Calculated properties

| Compound | Symmetry | System | Method | Electron effective mass [m0] |
|---|---|---|---|---|
| ordered Mg0.25Cd0.25Zn0.5O | R3m, rhombohedral | - | LDA+U | 0.18 |
| Hg3SbI3 | Pm, monoclinic | - | hybrid DFT (HSE06) | 0.11 |
| SrCa3Po4 | Pm-3m | +1.5% biaxial strain in the (110) plane | DFT-PBEsol | 0.34 |
| Xe | Im-3m, cubic | +2.4% shear strain between [001] and [110] | r2SCAN+D3(BJ) | 0.41 |
| WMo2Se4Te2 | P3m1, trigonal | - | HSE06+D3 | 0.59 |
| ordered In0.4Ga0.6P | Cm, monoclinic | +2.4% uniaxial strain along [010] | DFT-PBEsol | 0.08 |
| ordered Cs1.5Rb0.5KSb | P3m1, trigonal | - | DFT (r2SCAN) | 0.19 |
| silver aluminum telluride AgAlTe2 | I-42d, tetragonal | +3% biaxial strain in the (100) plane | hybrid DFT (HSE06) | 0.14 |